First-principles data

amorphous MoO<sub>3</sub> surface bearing 4.1 OH groups per square nanometer, a model of the native oxide on Mo metal, reaction O-H* + MoO2Cl2 → O-MoO2Cl* + HCl at a full inhibitor layer of aniline (bound by aniline + OH* → C6H6N* + H2O; 2.7 per nm²), less one molecule per cell,, surface cell area 1.46 nm² | HSE06-D3(BJ)//r2SCAN+rVV10 (remark: not checked against measurements; a structure isn't fully relaxed; one patch of a glass that a learned potential made) | final-state energy with products adsorbed, relative to reactants at infinite separation -0.59 eV
Si(100)-(2×1), with one H on each dimer atom, reaction PH2(tBu) → PH(tBu)* + H* (opening one of the surface's Si-Si bonds; PH2(tBu) = (tert-butyl)phosphine), 1.18 nm² cell | r2SCAN+rVV10 (remark: not checked against measurements) | final-state energy with products adsorbed, relative to reactants at infinite separation -0.50 eV
MoO<sub>2</sub>F<sub>2</sub>* → MoOF<sub>2</sub>* + O* on Mo(321) | r2SCAN+rVV10//rev-vdW-DF2 (remark: this method puts whole depositions too far uphill) | ΔE<sub>rxn</sub> (species adsorbed separately) -0.28 eV
bare Ru(0001), reaction Ru(EtCp)(NC4H4) → Ru(EtCp)* + NC4H4* (Ru(EtCp)(NC4H4) = (ethylcyclopentadienyl)(pyrrolyl)ruthenium) at a full inhibitor layer of (dimethylamino)trimethylsilane (bound by SiMe3(NMe2) → SiC5H14N* + ½ H2; 1.9 per nm²), 1.57 nm² cell | r2SCAN+rVV10 (remark: not checked against measurements; the inhibitors move aside, over an unknown barrier) | final-state energy with products adsorbed, relative to reactants at infinite separation -0.66 eV
Ta(CH<sub>3</sub>O)<sub>5</sub>* → Ta(CH<sub>3</sub>O)<sub>4</sub>* + CH<sub>3</sub>O* on Si-terminated TaSi<sub>2</sub>(10-12) | RPBE//rev-vdW-DF2 (remark: this method puts whole depositions too far uphill) | ΔE<sub>rxn</sub> (species adsorbed separately) -1.53 eV
SiO<sub>2</sub> (amorphous, ordinary density, from bond switching), reaction Si-O + NH3 → Si-NH2 + H-O of one molecule with one Si-O bond, lowest value found among bonds of this type | r2SCAN+rVV10 (remark: this method missed its lab check on reaction energies; the glass is a bond-switching model) | product-state energy with the free molecule plus empty glass as the zero of energy (negative = more stable) -0.44 eV
CH<sub>3</sub>CH<sub>2</sub>CO* → CH<sub>3</sub>CHCO* + H* on Co(0001) | optB88-vdW//rev-vdW-DF2 (remark: not checked against measurements) | ΔE<sub>rxn</sub> (species adsorbed separately) 0.14 eV
SiBr<sub>2</sub>N(CH<sub>3</sub>)<sub>2</sub>(ads) → N(CH<sub>3</sub>)<sub>2</sub>(ads) + SiBr<sub>2</sub>(ads) on hexagonal MoSi<sub>2</sub>(10-11) (Si termination) | rev-vdW-DF2 (remark: not checked against measurements) | ΔE<sub>rxn</sub> (species adsorbed separately) -0.24 eV
amorphous HfO<sub>2</sub> surface with an OH density of 6.7 nm⁻², reaction [C6H5S]* + HfCl4 → Cl* + [C6H5S]HfCl3 at a full inhibitor layer of benzenethiol (bound by PhSH + OH* → C6H5S* + H2O; 4.2 per nm²), less one molecule per cell,, surface cell area 1.19 nm² | r2SCAN+rVV10 (remark: not checked against measurements; in the adsorbed product the ligand only bridges to the surface; one patch of a glass that a learned potential made) | final-state energy with products adsorbed, relative to reactants at infinite separation -0.91 eV
otherwise H-covered Si(110), reaction Ge2H5* → GeH* + GeH4(g) (elimination from an adsorbed fragment; the group's GeH3 leaves with one of its own H atoms) at two bonded surface atoms (Ge-Ge2H5 and Ge-H), 1.25 nm² cell | r2SCAN+rVV10 (remark: not checked against measurements) | reaction energy to the separated products 1.62 eV
elementary step NiCl<sub>2</sub>* + SiCl<sub>3</sub>* → NiCl* + SiCl<sub>4</sub>* on Ni/Si-terminated NiSi(111) | r2SCAN+rVV10//rev-vdW-DF2 (remark: this method puts whole depositions too far uphill) | ΔE<sub>rxn</sub> (species adsorbed separately) 0.89 eV
reaction Ir(cyclo[CCH2CH2CHCHCH2CH2CH])(Cp)* → Ir(Cp)* + cyclo[CCH2CH2CHCHCH2CH2CH]* on Ir(211) | r2SCAN+rVV10//rev-vdW-DF2 (remark: this method puts whole depositions too far uphill) | ΔE<sub>rxn</sub> (species adsorbed separately) -0.90 eV
N loss from TaNBr<sub>2</sub>* to give TaBr<sub>2</sub>* and N* on N-terminated ε-TaN(10-11) | rev-vdW-DF2 (remark: this method puts whole depositions too far uphill) | ΔE<sub>rxn</sub> (species adsorbed separately) 1.17 eV
bare TiN(100), reaction triazole → C2H2N3* + H* (by N-H scission, with the H going to the surface's N; triazole = 1,2,4-triazole), 1.16 nm² cell | rev-vdW-DF2//r2SCAN+rVV10 (remark: not checked against measurements) | reaction energy to the adsorbed products relative to the separated reactants (annealed surface) -1.15 eV
the reaction acac* + O* → CH3C(O)CHC(CH2)O* + OH* on Rh(211), acac: acetylacetonate | RPBE//rev-vdW-DF2 (remark: not checked against measurements) | ΔE<sub>rxn</sub> (species adsorbed separately) -0.10 eV
clean C54-TiSi<sub>2</sub>(001) surface, reaction Hf(NMe2)4 → C8H23HfN4* + H* (by C-H scission; Hf(NMe2)4 = tetrakis(dimethylamido)hafnium) at a full inhibitor layer of aniline (bound by aniline → C6H6N* + H*; 4.5 per nm²), surface cell area 1.57 nm² | r2SCAN+rVV10 (remark: not checked against measurements; the inhibitors move aside, over an unknown barrier; the slab has a lower form) | final-state energy with products adsorbed, relative to reactants at infinite separation 1.06 eV
reaction AlH(iPr-amd)* → AlH* + iPr-amd* on Al/Co-terminated CoAl(110), iPr-amd: N,N'-diisopropylacetamidinate | rev-vdW-DF2 (remark: this method puts whole depositions too far uphill) | ΔE<sub>rxn</sub> (species adsorbed separately) 1.10 eV
hydrogenated amorphous silicon-carbon alloy (a-SiC:H) with 42 at.% H (model composition Si<sub>40</sub>C<sub>44</sub>H<sub>60</sub>), reaction Si-C + HF → Si-F + H-C of one molecule with one Si-C bond, one site picked for a low TS, d(Si–C) = 1.9 Å, CN(attacked Si) = 4 C, CN(leaving C) = 4 Si, ∠Si–C–Si = 84°, 104°, 136° to the bond | r2SCAN on r2SCAN+rVV10 geometries (remark: the same calculation in r2SCAN+rVV10 missed its lab check on reaction energies; the glass is a bond-switching model) | product-state energy with the free molecule plus empty glass as the zero of energy (negative = more stable) -1.01 eV
GaN(0001), with three Cl for every four top Ga atoms, etch step *GaCl + *N + HF(g) + HF(g) → *GaCl-F + *N-H + HF(g) (HF splitting its H-F bond over GaCl and N, with a second HF as the proton's relay), reactant-state bonds at one N centre: r(N–Ga) = 1.93/1.94/1.95/1.98 Å, cell area = 1.05 nm² | RPBE//r2SCAN+rVV10 (remark: not checked against measurements; other bonds change too; the polar slab has an unscreened field; the product isn't quite the equation's) | reaction energy from the separated reactants to the separated products 1.51 eV | reaction energy to the adsorbed products, referenced to the separated reactants, excluding desorption 1.89 eV
Si<sub>3</sub>H<sub>8</sub>* ⟶ SiH<sub>3</sub>SiH<sub>2</sub>* + SiH<sub>3</sub>* dissociation on the mixed Ru/Si-terminated (110) facet of RuSi (CsCl type) | r2SCAN+rVV10//rev-vdW-DF2 (remark: not checked against measurements; an adsorbate has partly split; a bond is so stretched that an adsorbate may be little more than its pieces) | ΔE<sub>rxn</sub> (species adsorbed separately) 0.04 eV
CH<sub>2</sub>OH* → CH<sub>2</sub>* + OH* on Al-terminated θ-CuAl<sub>2</sub>(001) | r2SCAN+rVV10//rev-vdW-DF2 (remark: not checked against measurements) | ΔE<sub>rxn</sub> (species adsorbed separately) -2.43 eV
CH<sub>2</sub>NC* → CH<sub>2</sub>* + CN* on Si-terminated NiSi<sub>2</sub>(111) | optB88-vdW//rev-vdW-DF2 (remark: not checked against measurements) | ΔE<sub>rxn</sub> (species adsorbed separately) -0.09 eV
hydrogenated amorphous silicon carbonitride (a-SiCN:H, 39 at.% H, Si<sub>36</sub>N<sub>22</sub>C<sub>28</sub>H<sub>54</sub> cell), reaction Si-N + H2O → Si-OH + H-N of one molecule with one Si-N bond, at one 1.79 Å bond selected for low product energy, attacked Si coordinated by 4 N, leaving N by 3 Si, Si–N–Si angles of 112° and 127° to the breaking bond | PBE0-D3(BJ) on r2SCAN+rVV10 geometries (remark: the same calculation in r2SCAN+rVV10 missed its lab check on reaction energies; the glass is a bond-switching model) | product-state energy with the free molecule plus empty glass as the zero of energy (negative = more stable) -1.64 eV
reaction TiCpCl3* + H* → TiCl3* + CpH* on Al-terminated γ-TiAl(110) | optB88-vdW//rev-vdW-DF2 (remark: this method puts whole depositions too far uphill) | ΔE<sub>rxn</sub> (species adsorbed separately) 0.34 eV